When the etch step (*Si)(*SiH)2SiH + H2O(g) → (*Si)(*SiH)SiH(OH) + *SiH2 (H2O breaking the Si-Si chain bond) on Si(110), with one H on each top Si atom (1.25 nm² cell) is calculated with rev-vdW-DF2//r2SCAN+rVV10 (remark: not checked against measurements), the adsorption energy before reaction (negative if bound) is -0.13 eV and the reaction energy (from the separated reactants to the product) is 0.26 eV.

We ran HSE06-D3(BJ)//r2SCAN+rVV10 on the reaction O-H* + ZrCl4 → O-ZrCl3* + HCl (first ligand exchange) on α-cristobalite SiO2(101) with 4.9 single silanols per nm² (1.63 nm² cell) (remark: not checked against measurements) and found that its adsorption energy before reaction (negative if bound) is -1.22 eV, its reaction energy (from the separated reactants to the separated products) is -0.50 eV, its reaction energy (from the separated reactants to the separated products, at the best site found) is -0.72 eV, its reaction energy (from the separated reactants to the adsorbed products, before desorption) is -0.68 eV and its desorption energy of the gaseous product is 0.17 eV.

We ran HSE06-D3(BJ)//r2SCAN+rVV10 on the etch step (*Ge)(*GeH)(*Si)Si(OH) + H2O(g) → (*Ge)(*Si)Si(OH)2 + *GeH2 (H2O breaking the Si-Ge dimer bond) on H-terminated Si0.5Ge0.5(100)-(2×1) with one H per dimer atom (silicon atom with starting bonds of 1.66 Å to oxygen, 2.36 Å to silicon and 2.40 and 2.46 Å to germanium, losing the 2.46 Å bond, 1.22 nm² simulation cell) (remark: not checked against measurements; one random arrangement of the alloy) and found that its adsorption energy before reaction (negative if bound) is -0.44 eV and its reaction energy (from the separated reactants to the product) is -0.94 eV.

When the reaction N-H* + SiMe3(OMe) → N-SiMe3* + MeOH (first ligand exchange) on β-Si3N4(0001) with mixed NH2 (6.0 per nm²) and NH (6.0 per nm²) termination (lateral cell area of 1.50 nm²) is calculated with ωB97M-V//r2SCAN+rVV10 with a CCSD(T) cluster correction (remark: not checked against measurements), the adsorption energy before reaction (negative if bound) is -0.52 eV, the reaction energy (from the separated reactants to the separated products) is 0.14 eV, the reaction energy (from the separated reactants to the adsorbed products, before desorption) is -0.12 eV and the desorption energy of the gaseous product is 0.25 eV.

When the etch step (*Ge)2GeCl2 + HCl(g) → (*Ge)GeCl3 + *GeH (HCl breaking the Ge-Ge back bond; once the site has reacted with 1 HCl) on Ge(100)-(2×1), with one Cl on each dimer atom (1.28 nm² cell) is calculated with HSE06-D3(BJ)//r2SCAN+rVV10 with a ωB97M-V cluster correction (remark: not checked against measurements; includes the strain of a crowded layer), the adsorption energy before reaction (negative if bound) is -0.18 eV and the reaction energy (from the separated reactants to the product) is -0.14 eV.